Simulation summary

With DD-RSH-CAM, we obtain for interstitial Al in α-GeTe (R3m) (remark: this charge state isn't settled) a d_NN(Al–Te) at q = +3 of 2.67 angstrom and a d_NN(Al–Ge) at q = +1 of 2.47 angstrom.